Simulation summary

* bare Ta(110) substrate, ordered monolayer of the phosphonic acid C11H26NO3P (R-PO(OH)2 → RPO3H* + ½ H2, R = 11-aminoundecyl), coverage 3.72 molecules nm⁻², 2 per surface cell: r2SCAN+rVV10 on rev-vdW-DF2 geometries (remark: this kind of calculation missed its lab check; such changes were mostly too negative; its size may be too small, as electrons may leak into the layer) change in work function on coating -3.44 eV
* monoclinic hafnium oxide (space group P2<sub>1</sub>/c, monoclinic), Ni interstitial (Ni<sub>i</sub>), spin state with total moment 0 μB for defect charge +2 and 1 μB for defect charge +1: HISS (remark: a lower electronic state was found; such barriers missed their lab check, and real ones can be far lower) classical capture barrier from the configuration-coordinate curves (electron capture at charge +2) 0.64 eV, Marcus capture barrier (electron capture at charge +2) 0.60 eV
* amorphous indium gallium zinc oxide with an atomic ratio of In:Ga:Zn = 1:1:4, Ga atom (bonded to 4 O at 1.81 to 1.85 Å), defect-free quenched configuration #6: LAK on r2SCAN geometries (remark: such values missed their lab check; a learned potential made the glass) quadrupole coupling C_Q of ⁷¹Ga 14.8 MHz
* 6-atom magnesium cluster supported on monolayer PtSe<sub>2</sub> in the 1T phase, no reaction with the surface: HSE06+D3(BJ)//r2SCAN+rVV10 (remark: the same calculation in r2SCAN+rVV10 missed its lab check; a larger cell may hold a lower, longer shape; rests on an intact structure that is metastable against reacting with the surface; the flat form isn't level) energy of the heaped or upright form less the flat-lying form -0.17 eV